Compound; Space group; System; Method; Remark; Result
WTe; P6₃/m; -; r2SCAN; -; "density 8.91 g/cc; cohesive energy 5.19 eV/atom; total DOS at the Fermi energy 0.579 per eV per atom"
ordered Ga₀.₂Al₀.₈N; Pmmm; -; r2SCAN; -; formation energy per atom -1.1 eV/atom
YMoO₃ (1 2 1); Pnma; -; r²SCAN+U; -; surface energy γ 1.6 J m⁻²
CaMn₂P₂; I4/mmm; -; r²SCAN+rVV10; -; formation energy per atom -0.9 eV/atom
Sc₄ZrN₂; C2/m; -; r2SCAN; -; "highest magnetic moment on any atom 0.33 μB; magnetic energy difference ΔE = E_other − E_FM (lowest-energy other order) -6 meV per magnetic atom"
Na₂SnTe₂S; Cmc2₁; -; r²SCAN+rVV10; -; formation energy per atom -0.8 eV/atom
KIn₅S₈; C2/m; -; r2SCAN; -; computed E_g 1.9 eV
CaZrSe₃; Cmcm; -; r2SCAN; -; V/N 25 Å³ per atom
Ta₄Ge; I4̄; -; r2SCAN; -; "density 14.99 g/cc; decomposition energy ΔE_d (compound minus competing phases) 104 meV per atom; cohesive energy 7.30 eV/atom; total DOS at the Fermi energy 0.69 per eV per atom"
Mn4CuZnGa2; R-3m; (11-20) surface; r2SCAN; -; work function 4.4 eV
PtRh₃Te₈; P3̄m1; -; r2SCAN; the crystal is unstable; energy released in the reaction with solid sulfur 0.32 eV per S atom
FeTe₄; P2₁/c; -; r²SCAN+rVV10; -; computed E_g 0.0 eV